Calculated properties

Q: What does r²SCAN, of the electrons alone, at long wavelengths give for Pb2MgMoO6 [R3]?
A: The real part of the refractive index is 2.510 and the linear birefringence is 0.002.

Task: estimate the r²SCAN, of the electrons alone, at long wavelengths result for CaMg2Ga2N4 [Cm].
Answer: real part of the refractive index 2.332 and linear birefringence 0.073

Q: What does r²SCAN, of the electrons alone, at long wavelengths give for Na2LiGaF6 [R3]?
A: The real part of the refractive index is 1.409 and the linear birefringence is 0.000.

Q: What does r²SCAN, of the electrons alone give for KMgScTe3 [Cmcm]?
A: The real part of the refractive index is 2.529 and the linear birefringence is 0.501.

Q: What does r²SCAN, of the electrons alone, at long wavelengths give for Nd2Ti3O9 [C2/m]?
A: The real part of the refractive index is 2.349 and the linear birefringence is 0.019.

Q: What does r²SCAN, of the electrons alone, at long wavelengths give for lithium antimonate (LiSbO3) [C2/m]?
A: The real part of the refractive index is 1.805 and the linear birefringence is 0.220.

Task: estimate the r²SCAN, of the electrons alone result for LiNbTeO6 [P312].
Answer: real part of the refractive index 2.001 and linear birefringence 0.454

Q: What does PBEsol, of the electrons alone give for ScAl3O6 [P1]?
A: The real part of the refractive index is 1.686 and the linear birefringence is 0.072.

Q: What does r²SCAN, of the electrons alone, at long wavelengths give for Li2PbSnS4 [I-42m]?
A: The real part of the refractive index is 2.600 and the linear birefringence is 0.076.

Task: estimate the r²SCAN, of the electrons alone, at long wavelengths result for CaZrN2 [R-3m].
Answer: real part of the refractive index 2.930 and linear birefringence 0.309

Task: estimate the r²SCAN, of the electrons alone, at long wavelengths result for YBiF6 [Amm2].
Answer: real part of the refractive index 1.734 and linear birefringence 0.076

Q: What does PBEsol, of the electrons alone, at long wavelengths give for Hf3Cl10 [P-1]?
A: The real part of the refractive index is 1.963 and the linear birefringence is 0.973.

Q: What does r²SCAN, of the electrons alone give for Ag3BrCl2 [P-3m1]?
A: The real part of the refractive index is 2.186 and the linear birefringence is 0.014.

Q: What does r²SCAN, of the electrons alone, at long wavelengths give for TlBrO3 [R3m]?
A: The real part of the refractive index is 1.909 and the linear birefringence is 0.170.

Q: What does r²SCAN, of the electrons alone, at long wavelengths give for Sc8O11 [P-1]?
A: The real part of the refractive index is 2.424 and the linear birefringence is 0.253.

Task: estimate the PBEsol, of the electrons alone, at long wavelengths result for BaLa2ZnO5 [I4/mcm].
Answer: real part of the refractive index 2.216 and linear birefringence 0.028